DFT results

compound	space group	system	method	remark	result	experimental value
tetragonal BaSrHf2O6	P4/mmm	under biaxial strain of +1.5% in the (001) plane	r2SCAN	-	lattice strain perpendicular to the (001) planes -0.680 %	-
BaSrTi2O6	Amm2	-	PBEsol	-	volume per atom 12 A^3/atom	-
hcp Cd	P63/mmc	+1% biaxial strain in the (0001) plane	PBE	-	mean Fermi speed 11.78 10⁵ m/s; mean in-plane stress (negative in compression) 0.863 GPa	-
Co6Pd	C2/m	-	PBEsol	-	shortest bond length from Pd to its first coordination sphere 2.514 Å; longest Pd bond length in the first coordination shell 2.549 Å	-
Ni	Fm-3m	-	PBEsol	-	density of electronic states g(E) within roughly 0.2 eV on either side of the Fermi level 1.644 states/eV per atom; mean Fermi speed 2.882 10⁵ m/s; spin polarization around the Fermi energy -79.76 %; Hill-averaged shear modulus GH 107.2 GPa; E_VRH 277.8 GPa; C11 314.4 GPa	shear modulus 77 GPa (approximate), Young's modulus 207 GPa, C11 247 GPa (cubic, single crystal, 298 K)
monoclinic PdAu4Cu3Sn4	C2/m	uniaxial [001] strain of -1.2%	LDA	-	density of electronic states g(E) within roughly 0.4 eV on either side of the Fermi level 0.319 states/eV per atom; E(ε) − E(0) 0.850 meV per atom; uniaxial stress (tension positive) -1.414 GPa	-
PtCu2	P-3m1	-	EAM (force field)	without LO-TO splitting	maximum zone-center phonon frequency (no LO-TO splitting) 245 cm^-1	-
monoclinic Mo2S3Se	P2_1/m	-	r²SCAN+rVV10	doubtful: it includes the strain energy of another functional's geometry	ΔE vs. Pmm2 order -0.746 meV per atom	-
orthorhombic osmium diantimonide (OsSb2)	Pnnm	-	PBEsol	-	calculated band gap 0.3 eV	band gap 0.2 eV
Zr3SiO8	P-43m	-	PBEsol	-	electron effective mass 2.84 m0	-
trigonal Ni2CuSn	P3m1	biaxially strained by -4.5% in the (0001) plane, cell otherwise fixed	PBE	-	mean nearest-neighbor separation 2.474 Å; shortest bond length from Sn to its first coordination sphere 2.463 Å; longest Sn bond length in the first coordination shell 2.972 Å	-
Ti2ZrSe6	-	2D sheet	PBE	-	DOS at the Fermi level 0.302 states/eV per atom	-